First-principles data

crystal  space group  case  theory  remark  result  expt.
Ta$_3$NbW$_2$C$_3$  No. 156  P3m1 chemical order, 25% hetero-pairs  DFT-HSE06  doubtful: it includes the strain energy of another functional's geometry  relative energy vs. the P3m1 ordering with 0% heteroatomic pairs -15.91 meV/atom  -
TiSnPtSe$_6$  No. 156  -  HSE06+D3(BJ)  doubtful  computed direct band gap 0.641 eV  -
USb$_2$  No. 129  uniaxially strained by +1.5% along [100]  vdW-DF-cx+SOC  -  magnetization M 0.00 μB per atom  -
HgZn$_5$S$_4$Te$_2$  No. 146  -  DFT (LDA)  -  atomic volume 22.0 Å³ per atom  -
RhAg$_2$Cu$_3$  No. 156  -  MACE-MPA-0 (machine-learned potential)  -  Voigt–Reuss–Hill shear modulus 42.31 GPa; E$_{Hill}$ 113.5 GPa; c$_{11}$ 195.9 GPa; c$_{12}$ 110.0 GPa; c$_{13}$ 69.33 GPa; c$_{33}$ 188.0 GPa  -
Sr3MoS6  C2/m  -  PBEsol+DMFT  -  max. long-lived d moment (PM state) 0.070 Bohr magnetons; largest instantaneous d-shell magnetic moment 1.735 Bohr magnetons  -
W$_2$RhAl$_3$  No. 166  -  DFT-PBEsol  -  heat of formation -0.31 eV/atom  -
CaMgAg3AuIn2  R-3m  -  SevenNet-0 (machine-learned potential)  -  heat of formation -0.29 eV/atom  -
HfMo$_7$  No. 123  -  DFT (LDA)  -  near-Fermi-level density of states (DOS, window half-width ≈ 0.2 eV) 0.521 states/eV per atom  -
MgGeO$_3$  No. 11  -  rSCAN  -  hole effective mass (harmonic mean over directions) 3.105 mₑ  -
Rb$_3$RhH$_6$  No. 225  at p = 3 GPa  DFT-HSE06  -  computed direct band gap 4.862 eV  -
TaIr$_3$  No. 139  -  DFT (LDA)  doubtful: it includes the strain energy of another functional's geometry  relative energy vs. the Pm$\bar{3}$m polymorph 74.40 meV/atom  -
CaNiO  P42/mmc  -  DFT-PBEsol  -  Voigt–Reuss–Hill shear modulus 52.65 GPa; E$_{Hill}$ 135.7 GPa; c$_{11}$ 287.5 GPa; c$_{12}$ 64.51 GPa; c$_{13}$ 47.89 GPa; c$_{33}$ 133.8 GPa  -
Ni$_4$InSn$_2$Sb  No. 139  -  DFT-HSE06  -  near-Fermi-level density of states (DOS, window half-width ≈ 0.2 eV) 0.490 states/eV per atom  -
Y$_3$Pd$_2$Al$_7$  No. 166  -  PET-MAD-S 1.6 (machine-learned potential)  -  lowest q = 0 optical phonon frequency ν$_{opt}$ (minus sign if imaginary) 103.3 cm-1  -
NbMo5  Cmmm  -  DFT-PBEsol  -  Debye characteristic temperature from elastic data 447.8 K  -
La$_4$SnAsTe$_2$  No. 10  -  MACE-MPA-0 (machine-learned potential)  -  bulk elastic modulus 51 GPa  -
La$_2$MnPt$_3$As$_4$  No. 115  ↑↓↑↓ spin stacking of (001) planes  DFT-HSE06  -  magnetization M 0.00 μB per atom  -
GePb4C4Sn  I-4  -  DFT-PBEsol  -  heat of formation 1.17 eV/atom  -
PbF$_4$  No. 15  -  rVV10  -  electron effective mass 0.40 mₑ  -
Sn$_3$Mg$_2$Se$_2$Te$_3$  No. 71  (001) biaxial strain, ε$_∥$ = +1.5%, ε$_⊥$ = 0  DFT-PBEsol  -  E$_{strain}$ 4.424 meV/atom; average in-plane normal stress (+ tensile, − compressive) 1.691 GPa  -
Ru$_2$Ir$_9$Co  No. 123  -  DFT-PBEsol  doubtful  maximum local spin moment 0.593 Bohr magnetons  -
Ge$_2$TeSe  No. 123  uniaxially strained by +1% along [110]  r2SCAN+rVV10  -  mean strain normal to the load axis 0.005 %  -
Ta$_3$Nb$_4$Co$_6$  No. 166  biaxially strained by +1.5% in the (0001) plane  MACE-MPA-0 (machine-learned potential)  -  atomic volume 14.6 Å³ per atom  -
CuZn2P2O8  P-1  -  PBEsol+U  -  magnetization M 0.08 μB per atom  -
t-Se  -  [11$\bar{2}$0], [0001] shear strain component = +3%  SCAN+rVV10  doubtful: it relaxed to a cell whose proportions differ from the given one's by over 8%  computed band gap 0.99 eV  unstrained Se (P3121): band gap = 1.89 eV (300 K)
Ba$_3$W$_2$N$_6$  No. 139  -  DFT-HSE06  -  computed band gap 0.00 eV  -
HfV$_2$Te$_4$  No. 8  -  DFT-r2SCAN  -  heat of formation -0.77 eV/atom  -
Li$_2$BaSiO$_4$  No. 121  (100) biaxial strain, ε$_∥$ = +2%, ε$_⊥$ = 0  DFT-HSE06  -  computed direct band gap 6.303 eV; hole effective mass (harmonic mean over directions) 1.274 mₑ; median of the energy distribution of optical transitions 12.43 eV  -
RbCl2  I4/mmm  +3% biaxial strain in the (110) plane, other dimensions held  DFT-PBEsol  -  E$_{strain}$ 4.454 meV/atom; average in-plane normal stress (+ tensile, − compressive) 0.646 GPa  -
SiSe  Cmc21  -  vdW-DF  -  heat of formation -0.30 eV/atom  -
zircon GdVO$_4$  -  uniaxially strained by +1% along [110]  DFT-PBEsol  -  magnetization M 1.17 μB per atom  -